Simulation summary

formula & space group & case & method & remark & result \\
\hline
LiBaAs & P-6m2 & interstitial Ba, in the growth that favours it most & r2SCAN+rVV10 with HSE06 band edges & further charges may be stable & formation energy with Fermi level at valence band top (charge +1) 1.85 eV; formation energy with Fermi level at valence band top (charge 0) 2.87 eV \\
YFe & P63/mmc & - & r2SCAN + SOC & - & orbital moments (spins along a, Y) -0.006 μB \\